With r2SCAN+rVV10, we obtain for WP2Se7 [P21] a mass density of 4.79 g/cm^3, an energy above the convex hull of competing phases of 54 meV per atom and a cohesive energy of 3.61 eV/atom.
With r²SCAN, we obtain for ordered Hf0.5Ti0.5O2 [P21/c] (NSP calculation) a mass density of 7.01 g/cm^3 and a cohesive energy of 7.27 eV/atom. Measurements on Hf0.5Ti0.5O2 (Pbcn) find a density of 7.21 g/cm³.
With r2SCAN+U, we obtain for CuMn2O3 [P-1] a mass density of 5.26 g/cm^3 and an energy above the convex hull of competing phases of 51 meV per atom.
Calculations on BiMo2O7(O3) [P21/m] with r2SCAN+rVV10 yield a mass density of 5.10 g/cm^3, an energy above the convex hull of competing phases of 133 meV per atom and a cohesive energy of 4.76 eV/atom.
Calculations on CdCaSe2 [P3m1] with r²SCAN yield a mass density of 4.60 g/cm^3 and a cohesive energy of 3.49 eV/atom.
With r²SCAN, we obtain for CuLiNaOF2 [P1] a mass density of 3.99 g/cm^3, an energy above the convex hull of competing phases of 60 meV per atom and a cohesive energy of 4.10 eV/atom.
Calculations on Mn3Ta2Zr2 [P3m1] with r²SCAN yield a mass density of 9.71 g/cm^3, an energy above the convex hull of competing phases of 105 meV per atom, a cohesive energy of 5.29 eV/atom and an electronic DOS g(E_F) of 0.71 per eV per atom.
Calculations on rocksalt NiO with r2SCAN+U yield a mass density of 6.78 g/cm^3. Experiment gives NiO (Fm-3m) a density of 6.898 g/cm³ (bunsenite, mineral, specific gravity).
With r2SCAN+rVV10, we obtain for CuZnCoFeS4 [I-4] a mass density of 4.25 g/cm^3, an energy above the convex hull of competing phases of 27 meV per atom and a cohesive energy of 4.11 eV/atom.
With r2SCAN+U, we obtain for MnTe6O13 [R-3] a mass density of 5.77 g/cm^3 and an energy above the convex hull of competing phases of -1 meV per atom.
Calculations on AlV4C4 [I4/m] with GGA-PBEsol yield a mass density of 5.28 g/cm^3, an energy above the convex hull of competing phases of 100 meV per atom and an electronic DOS g(E_F) of 0.38 per eV per atom.
Calculations on Co5Al [Cmmm] with r²SCAN yield a mass density of 7.88 g/cm^3, an energy above the convex hull of competing phases of 28 meV per atom, a cohesive energy of 4.69 eV/atom and an electronic DOS g(E_F) of 0.77 per eV per atom.
With r²SCAN, we obtain for NbOF [Pnma] a mass density of 5.60 g/cm^3, an energy above the convex hull of competing phases of 271 meV per atom and a cohesive energy of 5.96 eV/atom.
With r²SCAN, we obtain for Be3WN4 [Pmc21] a mass density of 6.38 g/cm^3, an energy above the convex hull of competing phases of 196 meV per atom and a cohesive energy of 5.60 eV/atom.
Calculations on SnInSiSb [Pc] with r2SCAN+rVV10 yield a mass density of 5.11 g/cm^3, an energy above the convex hull of competing phases of 49 meV per atom and a cohesive energy of 3.48 eV/atom.
Calculations on ZnCdMgO3 [P3m1] with r²SCAN yield a mass density of 6.50 g/cm^3, an energy above the convex hull of competing phases of 78 meV per atom and a cohesive energy of 4.01 eV/atom.